Computed values

Crystal, Case, Theory, Remark, Bader charge of the reacting Hf atom at the transition state [e], Bader charge of the reacting F atom at the transition state [e], Bader charge of the reacting Al atom at the transition state [e], Bader charge of the reacting C atom at the transition state [e]
non-crystalline HfO₂ with 6.7 F atoms per square nanometre, "ligand transfer F* + Al(C2H5)3 → C2H5* + AlF(C2H5)2, which hands C2H5 to a top Hf atom (originally bonded to 5 F and 1 O), 1.19 nm² surface cell", r²SCAN+rVV10, "one patch of a glass that a learned potential made; the surface is metastable, as it has a lower form", 2.75, -0.85, 2.44, -0.62